Simulation summary

With HISS, we obtain for an O vacancy with added F near the interface of SiO2 on GaN(1-100) (0.7 Å into the amorphous SiO2 from interface 1) (remark: one site in one model; not checked against measurements) a passivation reaction energy Er (products minus reactants) using F₂ molecules as the reference, with the Fermi level halfway between the GaN band edges of -5.25 eV and an energy of passivation by HF with release of 1/2 H₂ (exothermic if negative), Fermi level at mid-gap of GaN of -2.21 eV.
With HSE, we obtain for O vacancy with added F near the amorphous ZrO₂/amorphous Al₂O₃ interface (0.1 Å into the a-Al₂O₃ from interface 1) (remark: one site in one model; the defect moves or rebonds away from this site; a lower structure may be missing; includes a wider rearrangement of the stack; not checked against measurements) a passivation energy with respect to molecular F₂ for EF at midgap of amorphous ZrO₂ (exothermic < 0) of -2.84 eV and an E_reaction (passivation by HF, −1/2 H₂) at EF = E_midgap of a-ZrO₂, negative for exothermic of 0.07 eV.
Calculations on Si-site C complexed with F in the vicinity of the interface between SiO₂ and basal-plane 4H-SiC (5.8 Å deep in 4H-SiC, interface 1, Si-face (0001) 4H-SiC/SiO₂) with HSE (remark: one site in one model; not checked against measurements) yield a passivation reaction energy referenced to F₂ molecules, with the Fermi level at midgap of 4H-SiC (negative = exothermic) of 1.09 eV and a reaction energy of passivation by HF with 1/2 H₂ released (negative if exothermic), EF at mid-gap of 4H-SiC of 4.00 eV.
Calculations on a V_N–F complex near the Si₃N₄/polar GaN interface (amorphous Si₃N₄ on GaN(0001̄) (N face), interface no. 2, 1.4 Å from the interface into the Si₃N₄) with r²SCAN (remark: one site in one model; not checked against measurements) yield a passivation reaction energy Er (products minus reactants) using F₂ molecules as the reference, with the Fermi level halfway between the GaN band edges of -3.85 eV and an energy of passivation by HF with release of 1/2 H₂ (exothermic if negative), Fermi level at mid-gap of GaN of -1.03 eV.
With HSE, we obtain for a near-interface V_O plus F for Al₂O₃ on As-terminated GaAs(001) (in amorphous Al₂O₃, 1.8 Å from interface 1, where the upper (001) face of GaAs, terminated by As, meets Al₂O₃) (remark: one site in one model; includes a wider rearrangement of the stack; its depth differs with its charge; not checked against measurements) a passivation reaction energy Er (products minus reactants) using F₂ molecules as the reference, with the Fermi level halfway between the GaAs band edges of -4.56 eV and an energy of passivation by HF with release of 1/2 H₂ (exothermic if negative), Fermi level at mid-gap of GaAs of -1.65 eV.
With r²SCAN, we obtain for an O vacancy with added F near the Al₂O₃/In₀.₅Ga₀.₅As(110) interface (on the amorphous Al₂O₃ side, 0.3 Å from interface 1 between Al₂O₃ and the top (110) face of In₀.₅Ga₀.₅As) (remark: one site in one model; includes a wider rearrangement of the stack; not checked against measurements) a passivation reaction energy Er (products minus reactants) using F₂ molecules as the reference, with the Fermi level halfway between the In₀.₅Ga₀.₅As band edges of -3.62 eV and an energy of passivation by HF with release of 1/2 H₂ (exothermic if negative), Fermi level at mid-gap of In₀.₅Ga₀.₅As of -0.80 eV.
With r²SCAN, we obtain for a Si DB (N_3 back-bonds) with added F, Si₃N₄ on polar Al₀.₂₅Ga₀.₇₅N, near-interface (amorphous Si₃N₄ on Al₀.₂₅Ga₀.₇₅N(0001̄) (N face), interface no. 2, 5.1 Å from the interface into the Si₃N₄) (remark: one site in one model; the site was built around H, so may be tight; a lower structure may be missing; not checked against measurements) a passivation reaction energy Er (products minus reactants) using F₂ molecules as the reference, with the Fermi level halfway between the Al₀.₂₅Ga₀.₇₅N band edges of -5.83 eV and an energy of passivation by HF with release of 1/2 H₂ (exothermic if negative), Fermi level at mid-gap of Al₀.₂₅Ga₀.₇₅N of -3.02 eV.
Calculations on an N vacancy complexed with F near the interface of coherently strained Al₀.₂₅Ga₀.₇₅N on GaN(0001) (1.6 Å into the Al0.25Ga0.75N from interface 2, the N face, (000-1), of GaN against Al0.25Ga0.75N) with HSE (remark: one site in one model; not checked against measurements) yield a passivation reaction energy Er (products minus reactants) using F₂ molecules as the reference, with the Fermi level halfway between the GaN band edges of -4.61 eV and an energy of passivation by HF with release of 1/2 H₂ (exothermic if negative), Fermi level at mid-gap of GaN of -1.70 eV.
Calculations on a V_O–2F complex near the Si₄O₅N₂/Si(001) interface (4.7 Å into the a-Si₄O₅N₂ from interface 1) with HSE (remark: one site in one model; its depth differs with its charge; not checked against measurements) yield an energy change on passivation, with atoms exchanged with F₂ molecules and the Fermi level at the centre of the silicon band gap (negative if energy is released) of -10.95 eV and a passivation reaction energy (negative if exothermic) from 2 HF, releasing H2 (Fermi level at mid-gap of Si) of -5.14 eV.